Simulation summary

1. HfGe3Si2N8 (R3m), neutral vacant nitrogen site (VN) (next to 2 Ge, 1 Hf and 1 Si), 28-atom cell, from the pure elements: r²SCAN defect formation enthalpy ΔH_f 3.03 eV
2. CrV5 (Cmmm): LDA mean density of states in a window of roughly ±0.2 eV centred on E_F 1.422 states/eV per atom
3. Pt2YB (P3212), substitutional cobalt on the platinum site (CoPt), 1 in 18: TM (remark: doubtful: it includes the strain energy of another functional's geometry) energy of substitution 1.40 eV
4. CoMn5 (Cmmm), (100) surface plane, 3.5 Å film: HSE06 mean density of states in a window of roughly ±0.2 eV centred on E_F 0.300 states/eV per atom, spin polarization near E_F -2.60 %, largest local spin magnetic moment μ_spin 4.080 μ_B
5. CaYSeS (R3m), (11-20) surface, 7.9 Å film: HISS mean density of states in a window of roughly ±0.2 eV centred on E_F 0.515 states/eV per atom
6. Nb7Ru (I4/mmm), (100) surface, 9.1 Å film: PET-OMat-S (machine-learned potential) surface energy 2.19 J m⁻²
7. SnPb7Se8 (P-1), neutral vacant lead site (VPb) (site 3 of 4), 32-atom cell, from the pure elements: optB88-vdW (remark: doubtful: it includes the strain energy of another functional's geometry) defect formation enthalpy ΔH_f 1.91 eV
8. CoHfGe (Pnma): TM mean density of states in a window of roughly ±0.4 eV centred on E_F 0.686 states/eV per atom
9. Ga7Fe5Sc (Imm2), neutral hydrogen interstitial (H_i), 26-atom cell, from the pure elements: r²SCAN defect formation enthalpy ΔH_f 0.40 eV
10. CaSr2BaTe4 (P2/m), substitutional selenium on the tellurium site (SeTe) (next to 1 Ba, 2 Ca and 3 Sr), 1 in 16: DD-r²SCANH calculated largest eigenvalue gap in the neighborhood of the Fermi level 2.899 eV, calculated gap between the highest occupied and lowest unoccupied levels 2.899 eV
11. Al4Cu2Ir2Ru (C2), substitutional iron on the ruthenium site (FeRu), 1 in 4: HSE06 energy of substitution -0.66 eV
12. ZnV4C2S (P-6m2), (11-20) surface plane, 7.5 Å film: r²SCAN+D3(BJ)-ATM E_vac − E_F 4.07 eV